| Crystal | Space group | Functional | Remark | Highest zone-center phonon [cm⁻¹] | lab value |
|---|---|---|---|---|---|
| HfTaC2 | P4/nmm, No. 129 | MACE-MPA-0 (machine-learned potential) | without LO-TO splitting | 635 | - |
| hcp Mg | - | CHGNet 0.3.0 (machine-learned potential) | without LO-TO splitting | 166 | highest zone-centre phonon = 7.23 THz, or 241 cm⁻¹ (hcp, 290 K, Γ3+ mode, from force-constant fit to measured phonon data) |